Computed values

* LaMoO$_4$ (space group No. 15), (010) surface: the study of adsorption in HSE06 (starting from r²SCAN's structures) adsorption energy E$_{ads}$ of H$_2$O calculated with the HSE06 hybrid functional -0.84 eV
* Ca$_2$V$_2$O$_7$ (calcium pyrovanadate) (space group No. 2), (001) surface, slab: large: the study of adsorption in HSE06 (starting from r²SCAN's structures) adsorption energy E$_{ads}$ of H$_2$O calculated with the HSE06 hybrid functional -0.82 eV
* Ba$_3$Hf$_2$O$_7$ (space group No. 139), (001) surface: the study of adsorption in HSE06 (starting from r²SCAN's structures) adsorption energy E$_{ads}$ of H$_2$O calculated with the HSE06 hybrid functional -0.83 eV, adsorption energy E$_{ads}$ of NH$_3$ calculated with the HSE06 hybrid functional -0.51 eV, HSE06-calculated ΔΔE_ads(H$_2$O − NH$_3$) -0.32 eV
* MgNi$_4$O$_8$ (space group No. 166), (0001) surface, slab: large: the study of adsorption in HSE06 (starting from r²SCAN's structures) adsorption energy E$_{ads}$ of H$_2$O calculated with the HSE06 hybrid functional -1.56 eV